Simulation summary

[BEEF-vdW on rescaled rev-vdW-DF2 geometries] subsurface interstitial P under the Al-terminated γ-TiAl(110) surface, indices of the four-atom cell, 1.5 P atoms/nm², most stable site 2.15 to 5 Å deep (remark: the same calculation in rev-vdW-DF2 missed its lab check on pure metals; metastable, as a structure with a displaced host atom lies over 1 eV lower): reaction energy ΔE for PH3(g) → absorbed P + 3/2 H2(g) (ΔE < 0 exothermic) = 1.12 eV, ΔE vs. P(ads) = 2.53 eV
[r2SCAN+rVV10 on rescaled rev-vdW-DF2 geometries] interstitial nitrogen just below the silicon-terminated (021) surface of ZrSi2, axes c < a < b, 1.6 N atoms/nm², most stable site 2.58 to 5.16 Å deep (remark: the same calculation in rev-vdW-DF2 missed its lab check on pure metals): reaction energy ΔE for NH3(g) → absorbed N + 3/2 H2(g) (ΔE < 0 exothermic) = 2.06 eV, ΔE vs. N(ads) = 2.25 eV